Computed values

formula; space group; system; functional; total magnetic moment per atom [Bohr magnetons per atom]
TbAg2Ga; Fm-3m; uniaxial [001] strain of -1.6%; DFT (PBEsol); 1.49